Formula & Case & Theory & Result \\
\hline
the product complex of the gas-phase protolysis NbF5 + HI → NbF4I + HF & singlet & ωB97X-D3(BJ) & H–F distance (bond formed in the reaction) 0.95 Å; Mayer bond order of the new H–F bond made by the reaction 0.88 \\
first-order saddle point on the gas-phase protolysis pathway from TaF5 + N2H4 to Ta(NH2NH)F4 + HF & on the singlet potential energy surface & ωB97X-D3(BJ) & interatomic distance R(H-F) of the incipient bond 1.13 Å; Mayer bond order of the developing hydrogen–fluorine bond 0.52 \\
gas-phase reaction HF + cyclo[CH2SiH2CH2SiH2] → CH3SiH2CH2SiH2F & second reactant: a molecular model of a carbosilane ring of two Si; surface modeled: a low-k organosilicate & ωB97X-D3(BJ) & separation in the product of the hydrogen and fluorine atoms whose bond was cleaved 3.79 Å; Mayer bond order of the broken H-F bond in the product 0.00; newly formed H–C bond distance in the product 1.10 Å; H-C Mayer BO (bond formed, product) 0.93; newly formed Si–F bond distance in the product 1.61 Å; Si-F Mayer BO (bond formed, product) 1.04 \\
first-order saddle point on the gas-phase protolysis pathway from SiF4 + CH3OH to SiF3OCH3 + HF & on the singlet potential energy surface & ωB97X-D3(BJ) & interatomic distance R(H-F) of the incipient bond 1.18 Å; Mayer bond order of the developing hydrogen–fluorine bond 0.45 \\